## gaseous NbI3
ωB97M-V//PBE0-D3(BJ) results
broken-symmetry (BS) singlet energy referenced to the triplet: 23.2 kJ/mol

## gaseous [MoBr5]2
ωB97M(2)//PBE0-D3(BJ) results
remark: a ground state's spin is unsure
broken-symmetry (BS) singlet energy referenced to the triplet: 0.3 kJ/mol

## gaseous VF3
r2SCAN-D4//PBE0-D3(BJ) results
broken-symmetry (BS) singlet energy referenced to the triplet: 27.8 kJ/mol

## gaseous MoHI3
r2SCAN-D4//PBE0-D3(BJ) results
broken-symmetry (BS) singlet energy referenced to the triplet: 36.8 kJ/mol